DFT results

Task: estimate the DFT-r2SCAN result for C9 Gd1 Hf16 N36 V1 (P3m1).
Answer: theoretical Eg 2.31 eV

Task: estimate the r2SCAN+D4 result for Au1 Bi4 Te2 (R3m).
Answer: theoretical Eg 0.00 eV